r2SCAN+U gives Cs2CoF6 (Fm-3m) an opposite-spin valence band edge below the VBM of 0.38 eV and an onset of opposite-spin states above the bottom of the conduction band of 0.44 eV.

r2SCAN gives Li3CeBi2S6 (#12) an opposite-spin valence band edge below the VBM of 1.28 eV and an onset of opposite-spin states above the bottom of the conduction band of 0.22 eV.

r2SCAN+rVV10 predicts that ScPuBr5 (#11) has an opposite-spin valence band edge below the VBM of 2.77 eV and an onset of opposite-spin states above the bottom of the conduction band of 0.39 eV.

r2SCAN+U predicts that Fr3MoF7 (#127) has an opposite-spin valence band edge below the VBM of 0.81 eV and an onset of opposite-spin states above the bottom of the conduction band of 1.06 eV.

r2SCAN+U+rVV10 gives CsCuMnBr6 (#1) an opposite-spin valence band edge below the VBM of 0.05 eV and an onset of opposite-spin states above the bottom of the conduction band of 2.79 eV.

r2SCAN+U gives Sr2La2Cr3MoO12 (#12) an opposite-spin valence band edge below the VBM of 0.46 eV and an onset of opposite-spin states above the bottom of the conduction band of 0.70 eV.

r2SCAN+rVV10 predicts that Cs3NaU3S8 (R-3m) has an opposite-spin valence band edge below the VBM of 1.48 eV and an onset of opposite-spin states above the bottom of the conduction band of 0.87 eV.

r2SCAN+rVV10 predicts that C8H10CuN8O6 (#2) has an opposite-spin valence band edge below the VBM of 0.07 eV and an onset of opposite-spin states above the bottom of the conduction band of 1.48 eV.

r2SCAN+U gives Ba2WF8 (#12) an opposite-spin valence band edge below the VBM of 2.62 eV and an onset of opposite-spin states above the bottom of the conduction band of 0.97 eV.

r2SCAN+U predicts that YCrTaO6 (#163) has an opposite-spin valence band edge below the VBM of 0.84 eV and an onset of opposite-spin states above the bottom of the conduction band of 1.77 eV.

r2SCAN gives Li2CaNbF8 (#82) an opposite-spin valence band edge below the VBM of 4.62 eV and an onset of opposite-spin states above the bottom of the conduction band of 0.61 eV.

r2SCAN+U gives Rb2NaCeF6 (#87) an opposite-spin valence band edge below the VBM of 4.72 eV and an onset of opposite-spin states above the bottom of the conduction band of 0.21 eV.

r2SCAN+rVV10 predicts that Rb3Pa2UAs6 (#12) has an opposite-spin valence band edge below the VBM of 0.09 eV and an onset of opposite-spin states above the bottom of the conduction band of 0.42 eV.

r2SCAN+U predicts that CeGaSn2Cl8 (#2) has an opposite-spin valence band edge below the VBM of 0.44 eV and an onset of opposite-spin states above the bottom of the conduction band of 0.76 eV.

r2SCAN+U gives La3CeO6 (R-3) an opposite-spin valence band edge below the VBM of 3.26 eV and an onset of opposite-spin states above the bottom of the conduction band of 0.04 eV.

r2SCAN+rVV10 gives K3GdP2 (#72) an opposite-spin valence band edge below the VBM of 0.18 eV and an onset of opposite-spin states above the bottom of the conduction band of 0.02 eV.